Simulation summary

Q: What does HSE06 on r²SCAN geometries give for an O atom (bonded to 1 In, 1 Ga and 2 Zn; 2.82 Å from the defect) at an O vacancy holding one H (charge +1; as H on metal; the missing O was bonded to 2 In, 1 Ga and 1 Zn; nearest metals In at 2.0 Å, Zn at 2.1 Å, Ga at 2.2 Å, In at 2.8 Å and Zn at 3.2 Å) in amorphous InGaZnO4 (remark: such values missed their lab check; a learned potential made the glass; the sign means little, as η is near 1)?
A: The ¹⁷O NMR quadrupolar coupling parameter C_Q is -2.64 MHz.

Task: estimate the DD-r²SCAN result for a nitrogen-on-oxygen substitution (N_O) in monoclinic HfO2 (O site with 3 Hf ligands, mean bond length 2.08 Å, net spin moment 1 μB when the charge is +2 and 0 μB when it is +1, metastable geometry at charge +1) (remark: it has rearranged away from the named sites; one charge is never the lowest (negative U); the host also self-traps holes; such values missed their lab check).
Answer: vertical emission energy for radiative hole capture at charge state +1 0.83 eV and vertical valence-band-to-defect transition energy, initial charge +2 3.95 eV

Task: estimate the transition-state theory on HSE06-D3(BJ)//r²SCAN+rVV10 result for the reaction C2H3O2* + H2 → AcOH + H* at a full inhibitor layer of acetic acid (bound by AcOH + OH* → C2H3O2* + H2O; 3.4 per nm²) on a-SiO2 with a surface OH coverage of 4.1 per nm² (1.45 nm² supercell, gas pressure 10 Pa) (remark: r2SCAN+rVV10 missed its lab check on layers' densities and losses; one patch of a glass that a learned potential made; the slab has a lower form).
Answer: Arrhenius activation energy of the reaction from the adsorbed state at 250 °C 1.72 eV, log10 of the surface reaction rate constant relative to the adsorbed state, k in s⁻¹, T = 250 °C -6.6, log10 of the backward rate constant (s⁻¹) at 250 °C 2.4, EA (Arrhenius) for volatile product desorption at 250 °C 0.39 eV, log10 of the rate coefficient for desorption of the gaseous product in s⁻¹ at 250 °C 12.5 and log10 γ (γ = reaction probability per collision) at 250 °C -19.2

Q: What does r²SCAN+rVV10 give for the etch step *RuO3 + *Cl → RuO3Cl(g) (the Ru is an adatom, and takes Cl from the terrace) on Ru(0001) with its terrace covered by 1.0 Cl per nm² (in-plane supercell area: 1.01 nm2) (remark: not checked against measurements; a higher saddle may lie on the way; a lower path may exist; the open-shell product is less sure)?
A: The maximum energy climb along the path through desorption, from any state to a later one is 6.87 eV.

Q: What does DD-PBE0 on HSE06 geometries give for substitutional zinc adjacent to substitutional zinc (Zn_Si–Zn_Si) in diamond cubic Si (space group Fd-3m) (charge +1, spin 1/2, about C2h symmetry, nucleus: Si with 3 Si at 2.34 to 2.36 Å and 1 Zn at 2.37 Å, with the most spin, mean of 2 alike) (remark: probably depends on the cell's size; sensitive to the k-mesh)?
A: The Voronoi atomic spin population ρ is 0.089 electrons.

Q: What does DFT-r2SCAN give for an In atom (bonded to 6 O; 2.73 Å from the defect) at interstitial H (charge -1; as a hydroxyl; nearest metals Ga at 2.6 Å, In at 2.6 Å, In at 2.6 Å, In at 2.7 Å and In at 3.2 Å) in amorphous In-Ga oxide (In:Ga = 1:1) (remark: such values missed their lab check, which had only other elements; a learned potential made the glass; it may ionize in a larger cell; metals trap two of the electrons, and in HSE06 such forms are almost never as stable as charge +1)?
A: The ¹¹⁵In nuclear quadrupole coupling constant (C_Q) is -97 MHz and the ηQ is 0.33.

Task: estimate the DFT-HSE06 result for a nitrogen monovacancy adjacent to hydrogen in an interstitial position (V_N–H_i) in sinoite (N2OSi2) (charge +1, spin 1/2, about C1 symmetry, nucleus: Si with 1 H at 1.55 Å, 1 O at 1.59 Å and 2 N at 1.69 to 1.71 Å, 3.52 Å from the atom with the most spin, mean of 2 alike) (remark: this charge is never the stable one; the isotropic part lacks core polarization).
Answer: ²⁹Si HFC Axx (principal value of smallest magnitude) -172 MHz, ²⁹Si A-tensor principal component of second-largest magnitude -173 MHz and ²⁹Si HF tensor principal value Aii (largest in magnitude) -227 MHz

Task: estimate the harmonic transition-state theory on optB88-vdW//rev-vdW-DF2 result for the reaction HCl* + O* → OH* + Cl* on Si-terminated C49-TiSi2(021) (axes a < c < b) (remark: the same calculation in rev-vdW-DF2 missed its lab check on barriers).
Answer: log10 of the forward rate coefficient in s⁻¹ per surface site at 200 °C, for unit coverages of the reactants 11.8, log10 of the forward rate coefficient in s⁻¹ per surface site at 300 °C, for unit coverages of the reactants 11.8, log10 of the forward rate coefficient in s⁻¹ per surface site at 400 °C, for unit coverages of the reactants 11.7 and common logarithm of the rate constant of the back reaction in s⁻¹ per site, at 300 °C and unit coverages 3.8